First-principles data

[r2SCAN ΔSCF on r2SCAN+rVV10 geometries] uncovered (110) face of tungsten, surface W atom (bonded to 10 W, and to O and N of the adsorbate; 0.1 Å above the adsorbate-free surface's top heavy atom) beside intact adsorbed NO, adsorbed at a surface density of 0.88 × 10¹⁴ per cm² (remark: its lab check passed, but had no case like this; at best metastable, as a reacted form is lower): BE(W 4f7/2) relative to the Fermi edge with single-line experimental calibration = 31.67 eV, E_B(W 4f7/2) − E_B(substrate W 4f7/2) = 0.28 eV, W 4f7/2 BE shift from the substrate line (initial-state part only) = 0.37 eV, final-state contribution to the W 4f7/2 core-level shift relative to the substrate peak = -0.09 eV